Simulation summary

| formula | space group | case | method | result |
|---|---|---|---|---|
| cubic ScAgCuCd | F-43m | - | r2SCAN | density of states N(E) averaged over approximately EF ± 0.2 eV 0.590 states/eV per atom; ⟨vF⟩ 5.403 10⁵ m/s |
| tetragonal LiNiP | P4/nmm | using the RhNiP cell parameters | WC | density of states N(E) averaged over approximately EF ± 0.2 eV 0.665 states/eV per atom |